Simulation summary

Crystal, Space group, System, Method, Mean atomic volume [Å3/atom]
Ca2RuZnO6, I4/m, -, HSE06, 11.4
CaAlGa3O7, P1, -1% uniaxial strain along [010], PBEsol, 13.2